GGA-PBEsol gives cobalt aluminide (P-6m2) a density of states within about 0.2 eV of the Fermi level of 0.666 states/eV per atom, a mean Fermi velocity of 4.407 10⁵ m/s, a spin polarisation near the Fermi level of -11.64 % and a largest spin moment on one atom of 0.626 μB. GGA-PBE predicts that SnTiFe$_{2}$H$_{2}$ (Amm2) has a density of states within about 0.2 eV of the Fermi level of 0.590 states/eV per atom, a spin polarisation near the Fermi level of -41.17 % and a largest spin moment on one atom of 1.443 μB. GGA-PBEsol gives ordered TaAs$_{0.5}$P$_{0.5}$ (P-6m2) a density of states within about 0.2 eV of the Fermi level of 0.148 states/eV per atom, a shear modulus (Hill average) of 124.9 GPa, a Young's modulus (Hill average) of 310.7 GPa, an elastic constant C11 of 288.0 GPa, an elastic constant C12 of 115.8 GPa and an elastic constant C13 of 161.3 GPa. GGA-PBEsol predicts that ordered Hf$_{0.5}$Zr$_{0.5}$N (P4/mmm) (+0.8% biaxial strain parallel to (001)) has a density of states within about 0.2 eV of the Fermi level of 0.311 states/eV per atom, a mean Fermi velocity of 10.04 10⁵ m/s, an energy relative to the unstrained cell of 2.757 meV/atom and a mean in-plane stress, positive in tension of 4.963 GPa.